Simulation summary

formula & space group & method & absorption of a small sphere in water (400 to 700 nm) [μm²/μm³] & absorption of a small sphere in water (700 to 1350 nm) [μm²/μm³] \\
\hline
tetragonal Sr$_{4}$SbAs$_{2}$ & I-42d, no. 122 & r²SCAN+rVV10 & 5.3 & 12 \\
triclinic Ti$_{4}$Ta$_{2}$WMo$_{2}$ & P-1, no. 2 & r²SCAN & 13 & 3.9 \\
BaMgAg3 & P63/mmc & r²SCAN & 31 & 5.7 \\
monoclinic CsNa$_{3}$Hg & P2$_{1}$/m, no. 11 & r²SCAN & 100 & 8.0 \\
rhombohedral InHf$_{4}$S$_{8}$ & R-3m, no. 166 & r²SCAN+rVV10 & 5.6 & 3.0 \\
monoclinic Y$_{2}$Pt$_{2}$Ge & C2/c, no. 15 & r²SCAN & 19 & 5.6 \\
monoclinic Sr$_{2}$RuGa$_{2}$ & C2/m, no. 12 & r²SCAN & 23 & 7.1 \\
tetragonal Sc$_{2}$InAl & I4/mmm, no. 139 & r²SCAN & 15 & 7.1 \\